Calculated properties

compound & symmetry & system & method & remark & result \\
\hline
rhombohedral Ga$_{3}$O$_{3}$(AsO$_{4}$) & #160 & - & r2SCAN & signs depend on the cell's orientation & r$_{22}$^ion 1.42 pm/V; r$_{13}$^ion 1.21 pm/V; r$_{51}$^ion 0.64 pm/V; r$_{33}$^ion 0.64 pm/V \\
trigonal CsV(SO$_{4}$)$_{2}$ & #147 & at a temperature of 300 K & r²SCAN+U & - & upper cut-off frequency enclosing 50% of the integrated spectral thermal conductivity κ(ω) 65 1/cm; upper cut-off frequency enclosing 90% of the integrated spectral thermal conductivity κ(ω) 331 1/cm \\
orthorhombic RuAsP & #31 & at a temperature of 300 K & r2SCAN & - & lattice thermal conductivity 33 W/m·K; lattice thermal conductivity κ$_{l}$ in the absence of isotopic disorder 34 W/m·K; lattice thermal conductivity including grain-boundary scattering (100 nm grains) 17 W/m·K; thermal diffusivity of the lattice 14 mm²/s; isochoric heat capacity per unit volume 2.30 MJ/(m³ K); heat-capacity-weighted phonon–phonon linewidth in per cent of frequency 0.37 \\
zinc blende Ge$_{0.5}$Si$_{0.5}$ & - & - & r2SCAN & - & one-dimensional rms displacement of Ge atoms at 0 K 0.040 angstrom; one-dimensional rms displacement of Si atoms at 0 K 0.048 angstrom \\
triclinic BaCoP$_{2}$O$_{7}$ & #2 & - & r²SCAN+U & - & RMS atomic displacement (Ba, a axis, 298 K) 0.100 angstrom; square root of the b-axis mean-square displacement of Ba at 298 K 0.099 angstrom; 298 K rms displacement ⟨u_c²⟩^(1/2) of barium atoms 0.088 angstrom; RMS atomic displacement (Co, a axis, 298 K) 0.081 angstrom; square root of the b-axis mean-square displacement of Co at 298 K 0.114 angstrom; 298 K rms displacement ⟨u_c²⟩^(1/2) of cobalt atoms 0.086 angstrom \\
orthorhombic SrLaAuTe$_{2}$Se & #63 & p-type transport & r²SCAN with spin–orbit coupling & The undoped crystal's own electrons and holes change the coefficient by 10 μV/K or more up to 10¹⁸ per cm³ at 900 K, and the second set's often at heavier doping and lower temperature too. Those values hang on the gap, and on giving electrons and holes the same relaxation time. r2SCAN usually makes a gap too narrow. HSE06 gives these bands a gap of 1.34 eV & (PF/τ)_max (300 K) 4.9 ×10¹⁰ W/(m K² s); (PF/τ)_max (600 K) 14 ×10¹⁰ W/(m K² s); (PF/τ)_max (900 K) 24 ×10¹⁰ W/(m K² s) \\
orthorhombic BrCl (bromine(I) chloride) & #63 & - & r²SCAN+rVV10 & without LO-TO splitting & highest phonon wavenumber at q = 0 (without LO–TO splitting) 278 1/cm \\
Y3InO6 & R-3 & holes & HSE06 with spin–orbit coupling & - & S (600 K, doping 1e+18 cm⁻³) 797 uV/K; S (600 K, doping 1e+19 cm⁻³) 598 uV/K; S (600 K, doping 1e+20 cm⁻³) 400 uV/K; S (600 K, doping 1e+21 cm⁻³) 201 uV/K \\